tetragonal In₃P₂Sb (I4/mmm), 2 GPa by HISS -> mean density of states in a window of roughly ±0.2 eV centred on E_F 0.355 states/eV per atom
hexagonal Y₆NiGe₂ (P-62m), biaxial ε_∥ = -2%, (10-10) plane by DFT (PBEsol) -> mean density of states in a window of roughly ±0.2 eV centred on E_F 1.301 states/eV per atom, E_strain 5.238 meV atom⁻¹, average of the two in-plane principal stresses (tension taken as positive) -1.856 GPa